Simulation summary

With a mean-field microkinetic model on RPBE//rev-vdW-DF2 (worse than guessing on published processes), we obtain for thermal atomic layer deposition of Mo on Mo(110) from Mo(C6H6)2 and N2H4, with Mo(C6H6)2 dosed first (doses: 10 Pa for 2 s then 100 Pa for 10 s, with 5 s purges) (remark: this model missed its lab check; the model has no sink for the precursor's carbon, so any that stays limits growth; saturation is unsure, as dense layers rebuild the surface; self-limited growth, with solid Mo2C favoured; the precursor alone deposits more if its residues can form a compound; growth that counts as self-limited may still rise with the dose) a net growth per cycle (GPC) of Mo at 300 °C of 3.8 atoms/nm².

Calculations on thermal ALD of Mo3Si on Si-terminated Mo3Si(110) from MoO2Br2, then SiHCl3, then H2 (doses: 10 Pa for 2 s then 100 Pa for 10 s then 100 Pa for 10 s, with 5 s purges) with a mean-field microkinetic model on RPBE//rev-vdW-DF2 (worse than guessing on published processes) (remark: this model missed its lab check; some by-products' volatility is assumed; saturation is unsure, as dense layers rebuild the surface; self-limited growth, off the film's composition, with solid SiO2 favoured) yield a net growth per cycle (GPC) of Mo at 300 °C of 0.34 atoms/nm² and a net growth per cycle (GPC) of Si at 300 °C of 0.30 atoms/nm².